{"compound": "TaW", "space_group": "P4/mmm", "system": "3 + 3 superlattice", "method": "PBEsol", "resistivity from phonons at 300 K (in the basal plane) [μΩ cm]": 8.139, "resistivity from phonons at 300 K (along c) [μΩ cm]": 12.25, "electron-phonon coupling constant λ": 0.473, "electrons' mean free path at 300 K [nm]": 9.333}
{"compound": "Lu3PbC", "space_group": "No. 221", "method": "LDA", "remark": "without LO-TO splitting", "top optical phonon [cm⁻¹]": 469}